First-principles data

Ni2Ge (P-62m), Zn substituting for Ge (site 1 of 2), 1 in 9
functional: r2SCAN+rVV10+SOC
substitution energy: 0.82 eV

Mg2Ir2Li3Zn (#21)
functional: TM
volume: 13.9 Å³ per atom

Si5C (P2/m)
functional: LDA
density of states within about 0.4 eV of the Fermi level: 0.117 states/eV per atom

Hf2Ni12P7 (P-6), Ti substituting for Hf (15-fold site), 1 in 4
functional: HSE06
substitution energy: 0.54 eV

LuOF (#166)
functional: r2SCAN+rVV10
remark: doubtful
mean electron effective mass: 0.42 electron masses

CaRuO3 (#182), Y atom occupying a Ca lattice site, 1-in-6 replacement
functional: PBEsol
substitution energy: -1.69 eV

K2NiF4-type Ca2SiO4 (I4/mmm), Au substituting for Ca, 1 in 10
functional: MS0
net spin moment of the cell: 1 μB
largest spin moment on one atom: 0.413 μB

Pm2O3 (#164), neutral O vacancy (6-fold site), supercell of 30 atoms, under oxygen-rich conditions
functional: revTPSS
remark: doubtful: it includes the strain energy of another functional's geometry
formation energy: 6.15 eV